| Compound | Space group | Case | Theory | Remark | Result |
|---|---|---|---|---|---|
| β-trisilicon tetranitride | P63/m | C_Si-Ge_Si, lowest-energy structure taken separately for each charge | DD-r2SCAN | the supercell may bias an open shell's anisotropy; not checked against measurements | gradient of formation energy against tensile biaxial strain, (001) plane, charge -1, p-type limit (EF at VBM) 148 meV/%; strain derivative of the defect formation energy for uniaxial stress along [100] (tensile strain positive), charge state -1, EF at the VBM, minimum over defect orientations 20 meV/%; maximum strain derivative of the defect formation energy over orientations, uniaxial tension along [100], charge state -1, Fermi level at the VBM 84 meV/% |
| Cl/Si(110) | - | neutral Pb atom on Si's site, surface supercell of 1.25 nm² | r2SCAN+rVV10 | this method missed its lab check; includes the strain of a crowded layer | E_seg(6→surface), negative = favourable 0.28 eV; E_seg (layer 6 → layer 2), negative if favorable -0.10 eV; E(layer 3) − E(layer 6) -0.07 eV; segregation energy from layer 6 to layer 4, negative if favorable -0.05 eV |
| anatase TiO2 (I41/amd) with F on 0.781% of the O sites (4.6×10²⁰ cm⁻³) | - | periodic array of neutral dopants, at the undoped r2SCAN lattice, no spin-orbit coupling | LAK on r2SCAN geometries | not checked against measurements | free-electron-to-donor ratio n/ND 1 |
| zinc-blende CdTe | F-43m | interstitial Ti | r2SCAN+rVV10 with HSE06 band edges | a lower state may be missing; spin-orbit coupling matters here, and is left out; less sure for a partly filled d or f shell | E(+/2+) - E_VBM 1.00 eV; E_CBM - E(+/2+) 0.58 eV |
| CHCCH(O)CHCCH + O → CHCCHCH(O)CC + OH reaction with all species adsorbed on Rh(100) | - | - | rev-vdW-DF2 | - | dTS(C-H), breaking bond 1.38 Å; H–O distance in the transition state, forming bond 1.31 Å; magnitude of the imaginary vibrational wavenumber at the saddle point, slab kept rigid 1625 cm^-1; Bader charge on the adsorbate in the transition state (net) -1.71 e; ZPVE correction to the forward barrier height -0.11 eV |
| reactant complex of the gas-phase protolysis W((CH3)3CN)2(N(CH3)2)2 + N2H4 → W((CH3)3CN)2(N(CH3)2)(NH2NH) + HN(CH3)2 | - | calculated as a singlet | PW6B95-D3(BJ)//ωB97X-D3(BJ) | not checked against measurements | ΔH_298 with respect to the isolated reactants -25.4 kJ mol⁻¹ |
| lone Si ad-atom on Mo(100) | - | - | r2SCAN+rVV10 | not checked against measurements; the slab's magnetism may be an artefact | adsorption energy relative to the free atom (negative = bound) -6.967 eV |
| amorphous In-Zn oxide (In:Zn = 1:3) | - | O atom (bonded to 2 In and 2 Zn; to 3 In and 1 Zn without the defect; 3.40 Å from the defect) at an O vacancy (charge +2; the missing O was bonded to 2 In and 2 Zn; nearest metals Zn at 2.1 Å, Zn at 2.5 Å, In at 2.5 Å, Zn at 2.9 Å and In at 2.9 Å) | HSE06 on r2SCAN geometries | such values missed their lab check; a learned potential made the glass; includes a lasting rearrangement of the glass | C_Q(¹⁷O) 2.84 MHz |
| amorphous In-Ga-Zn-O (In:Ga:Zn = 3:1:1) | - | O atom (bonded to 3 In and 1 Zn; 3.98 Å from the defect) at interstitial H (charge +1; as a hydroxyl; nearest metals Zn at 2.4 Å, In at 2.6 Å, In at 2.7 Å, In at 2.8 Å and In at 3.4 Å) | r2SCAN | not checked against measurements; a learned potential made the glass; without the cell's charged background, about 0.2 eV higher per unit of positive charge; with the core hole its sign may differ | ΔEB(O 1s, initial state) with respect to the pristine-film O average 0.33 eV; change in the atom's initial-state O 1s binding energy on introducing the defect 0.17 eV |
| 3C-SiC | F-43m | interstitial Ni, charge +1, 1 unpaired electron, no free-carrier scattering, 1e20 defects/cm³ | PBEsol (partly with r2SCAN force constants) + T-matrix and Boltzmann transport | the same calculation in r2SCAN missed its lab check on dopants that give free carriers; the defect's scattering is probably a little low; leaves out scattering by the defect's spin or reorientation; may not be converged in the phonon mesh; sensitive to a small gap between the defect's levels | 300 K lattice thermal conductivity with phonon MFPs boundary-limited to 20 nm 29.2 W m-1 K-1; 300 K lattice thermal conductivity with phonon MFPs boundary-limited to 100 nm 62.4 W m-1 K-1; 300 K lattice thermal conductivity with phonon MFPs boundary-limited to 1000 nm 97.3 W m-1 K-1 |
| the reaction NbI5* → NbI4* + I* on Si-terminated NbSi2(10-12) precovered with 6.5 CH3 per nm² | - | 1.53 nm² cell | optB88-vdW//rev-vdW-DF2 | the same calculation in rev-vdW-DF2 missed its lab check on clean surfaces' barriers; the barrier may be far too high, as the path may not begin at the reactant's lowest pose; the surface itself rearranges; the layer rearranges into a higher form than its reference, and a lower one may exist; may include a further rebuilding of the surface | Ea,app (from the gas-phase reactant) 0.90 eV |
| a-Ga2O3 | - | O atom (neighbours Ga at 1.75 Å (which has 4 O), Ga at 1.80 Å (4 O); 2.48 Å from the defect) at an O vacancy holding two H (charge 0; as two H on metals; the missing O was bonded to 3 Ga; nearest metals Ga at 1.9 Å, Ga at 2.2 Å, Ga at 2.6 Å, Ga at 2.7 Å and Ga at 2.9 Å) | HSE06 on r2SCAN geometries | such values missed their lab check; a learned potential made the glass | C_Q(¹⁷O) -6.78 MHz; EFG asymmetry parameter η 0.71 |
| GaAlSb2 | P-4m2 | interstitial As, an ordered alloy | G₀W₀@r2SCAN + r2SCAN+rVV10 relaxation energies | a lower state may be missing; spin-orbit coupling matters here, and is left out; a charge may not be stable; not converged with the cell's size; not checked against measurements | E(0/+) - E_VBM 0.55 eV; E(−/0) - E_VBM 0.56 eV |
| amorphous HfO2 with 6.7 F per nm² | - | O atom (bonded to H and C, and to Hf of the surface; donating an H bond to F) of intact adsorbed iPrOH, coverage 0.84 per nm² | r2SCAN ΔSCF on r2SCAN+rVV10 geometries | its lab check passed, but had no case like this; one small patch, and a learned potential made the glass; the surface is metastable, as it has a lower form; a bond of the surface opens | O 1s core ionization energy (relative to the vacuum level of the surface with no adsorbate, calibrated using one experimental peak) 539.04 eV; ΔBE(O 1s) vs. the substrate peak 3.41 eV; ΔBE_initial(O 1s) vs. substrate peak 1.90 eV; final-state component of the O 1s CLS (referenced to the substrate line) 1.51 eV |
| α-aluminum(III) oxide | R-3c | W_Al defect, total magnetization (μB): 1 for q = +2, 2 for q = +1 | DD-r2SCAN | a lower state was found; such barriers missed their lab check, and real ones can be far lower | Marcus barrier for valence-band hole capture by the +1 charge state 1.44 eV |
| a free-standing (001) film of 6 cation layers cut from monoclinic (P21/c) ZrO2 | - | 2×1 cell, bare, doped with 1 Ge for Zr per 54 Å² cell, dopants in the second cation layer | PBEsol on r2SCAN+rVV10 geometries | the same calculation in r2SCAN+rVV10 missed its lab check; the doped film is only metastable with the dopants in the middle | E(Ge at site) − E(Ge at mid-film), negative if favorable -0.236 eV per Ge |
| gaseous TaCl4(NEtMe) | - | name: tetrachloro(ethylmethylamido)tantalum | binary-encounter-Bethe (BEB) theory on G0W0 levels//ωB97X-D3(BJ) | not checked against measurements | total cross section for ionization by electron impact at 12 eV 0.692 Å²; total cross section for ionization by electron impact at 15 eV 4.16 Å²; total cross section for ionization by electron impact at 20 eV 11.2 Å²; total cross section for ionization by electron impact at 30 eV 20.6 Å²; total cross section for ionization by electron impact at 50 eV 28.0 Å²; total cross section for ionization by electron impact at 70 eV 29.3 Å² |
| wurtzite GaN | P63mc | Li on Ga's site next to Sn on Ga's site, charge -1, atom: Li with 4 N at 2.00 to 2.05 Å, part of the defect | r2SCAN | - | Li Bader charge q (ground state) 0.83 e |
| amorphous Hf41Si11N48 with one Hf atom replaced by Li | - | average over sites | r2SCAN | a learned potential made the glass | q_Bader(Li) 0.89 e; Bader region volume of the Li atom 3.4 Å^3; magnetic moment on Li 0 μB; first-neighbour distance of the Li atom 2.03 Å |
| surface dissociation step SiHCl* + * → SiH* + Cl* on Co/Si-terminated CoSi2(110) | - | - | harmonic transition-state theory on optB88-vdW//rev-vdW-DF2 | the same calculation in rev-vdW-DF2 missed its lab check on barriers | base-10 logarithm of the forward reaction rate constant in s⁻¹ at 200 °C 8.9; base-10 logarithm of the forward reaction rate constant in s⁻¹ at 300 °C 9.5; base-10 logarithm of the forward reaction rate constant in s⁻¹ at 400 °C 10.0; log10 kb (s⁻¹ per site, unit coverages) at 300 °C 7.6 |
| MFM capacitor at 0 V (ferroelectric: tetragonal P4mm PbTiO3 (001), both electrodes: Pt (001)) | - | 17 cation planes thick, ending in PbO, fcc Pt strained to fit the film, abrupt single-domain model, with Ba in place of all the outermost cations at its top interface, polarized toward the top interface, at the interface that the polarization points toward | r2SCAN+rVV10 | not checked against measurements | distance between the film's outermost cation plane and the first electrode plane 2.99 Å; out-of-plane buckling of the electrode's atomic layer adjacent to the film 0.03 Å; σ_Bader (electrode half next to the interface) -2.90 e/nm²; mean Bader charge on the outermost oxygen atoms of the film -1.24 e; max. height of film O above the film's terminating cation layer -0.50 Å |
| amorphous In-Zn mixed oxide with a molar In-to-Zn ratio of 2:1 | - | In atom (neighbours O at 2.09, 2.16 and 2.18 Å; H at 1.87 Å; nearest metal In at 3.26 Å; 1.87 Å from the defect) at an O vacancy with one H 3.3 Å away (charge 0; as H on metal; the missing O was bonded to 1 In and 2 Zn; the metals nearest to the vacant site are In at 2.0 Å, In at 2.0 Å, In at 2.6 Å, In at 2.7 Å and In at 3.8 Å) | r2SCAN | a learned potential made the glass; it may ionize in a larger cell; this form is never the stable one in HSE06 | Ns↑ − Ns↓ in the atom's PAW sphere 0.042 electrons; spin-up minus spin-down p occupancy of the atom's PAW sphere 0.038 electrons; d spin density integrated over the atom's PAW sphere 0.010 electrons |
| monoclinic zirconium(IV) oxide | - | Ge_Zr-Sc_Zr, charge 0, spin 1/2, about C1 symmetry, nucleus: Sc with 6 O at 2.05 to 2.28 Å, part of the defect, 2.85 Å from the atom with the most spin | r2SCAN on HSE06 geometries | transition-metal guests' couplings missed their lab check; a lower, rearranged state exists | a_iso(⁴⁵Sc) 0.86 MHz; anisotropic hyperfine constant b of ⁴⁵Sc (A∥ = a + 2b) 1.49 MHz |
| ZnMgO2 | Pmc21 | Li_Zn defect, ordered alloy | DD-RSH-CAM | the host's gap may be too wide; this method missed its lab check | E(0/+) - E_VBM 1.52 eV; E_CBM - E(0/+) 4.21 eV; E(−/0) - E_VBM 2.36 eV; E_CBM - E(−/0) 3.37 eV |
| initially bare bixbyite Y2O3(111), after replacing 6.2 O per nm² by 2 Br each | - | 1.94 nm² cell | HSE06//r2SCAN+rVV10 | a rebuilt layer, which a real surface needn't reach | E_vac(modified) − E_vac(unmodified), each relative to the potential deep in the slab 2.48 eV |
| gaseous GaBr3(OMe2) | - | name: tribromo(dimethyl ether)gallium | binary-encounter-Bethe (BEB) theory on Hartree-Fock orbitals with an ωB97M-V threshold | this method missed its lab check | maximum total electron ionization cross section σ_max 20.8 Å² |
| five-coordinate site of α-AlF3(01-12) | - | ligand transfer F* + AlCl(CH3)2 → Cl* + AlF(CH3)2, which hands Cl to a top Al atom (originally bonded to 5 F; already with 1 Cl in place of as many F), cell area 1.92 nm² | ωB97M-V//r2SCAN+rVV10 | not checked against measurements; other bonds change too; the ligand ends on another atom | net reaction energy including product desorption, relative to the separated reactants 0.23 eV |
| amorphous-phase InGaZnO4 with a clean, unfunctionalized surface | - | etch step *GaCl + *O + HCl(g) → *GaCl-Cl + *O-H (HCl splitting its H-Cl bond; once the site has reacted with 1 HCl), site Ga initially bonded to O (1.82 Å), O (1.85 Å), O (1.87 Å) and Cl (2.14 Å), 1.16 nm² cell | rev-vdW-DF2//r2SCAN+rVV10 | not checked against measurements; one patch of a glass that a learned potential made; other bonds change too | E(product) − E(separated reactants) at the best site found -0.90 eV |
| TiSi (titanium monosilicide) | Pnma | cleavage along the (101) plane, FeB structure type (axes b < c < a), 0.38 Å gap between the cut planes, Ti termination on both surfaces | r2SCAN | r2SCAN probably overstates the clean faces' magnetism | unrelaxed E_sep (opening δ = 1.4 Å) 3.499 J/m^2; unrelaxed E_sep (opening δ = 1.9 Å) 4.182 J/m^2; unrelaxed E_sep (opening δ = 2.6 Å) 4.663 J/m^2; unrelaxed E_sep (opening δ = 3.6 Å) 4.979 J/m^2; unrelaxed W_sep at large separation 5.170 J/m^2 |
| F-doped amorphous In-Zn-O (one F_O, In:Zn = 1:5) | - | average over sites | HISS | a learned potential made the glass; not checked against measurements; a lower hop is often missed; one hop doesn't show how mobile it is; the sites that gave a value needn't be typical | minimum F jump barrier, charge state +1 1.65 eV |
| Si(100)-(2×1):Cl with Cl–Si–Si–Cl dimers | - | surface Cl atom (bonded to Si of the adsorbate; 1.7 Å above the adsorbate-free surface's top heavy atom) beside reacted SiF2 (turned into ClF2Si (with Cl from the slab, on Si)), coverage 0.85 × 10¹⁴ cm⁻² | PBEsol ΔSCF on r2SCAN+rVV10 geometries | its lab check passed, but had no case like this; other products may be lower | Cl 2p3/2 core ionization energy (relative to the vacuum level of the surface with no adsorbate, calibrated using one experimental peak) 205.25 eV |
| amorphous In-Ga-Zn-O (In:Ga:Zn = 3:2:1) | - | O atom (neighbours Ga at 1.80 Å (which has 4 O), Ga at 1.88 Å (5 O), Ga at 1.96 Å (6 O)), melt-quench model no. 2, without defects, 1 eV smearing, energy calibration from the experimental ZnO peak position | r2SCAN with half a core hole | such values missed their lab check; a learned potential made the glass | oxygen K-edge photoabsorption onset (defined by σ reaching 0.25 Mb) 533.06 eV; absorption-weighted mean photon energy ⟨E⟩ at the O K edge from 528 to 548 eV 539.44 eV; position of the 1st of 4 absorption peaks at the O K edge 536.0 eV; E_peak (O K-edge XAS, 2nd of 4 peaks) 537.9 eV; position of the 3rd of 4 oxygen K-edge X-ray absorption peaks 541.2 eV; photon energy of the 4th of 4 absorption maxima at the oxygen K edge 544.7 eV |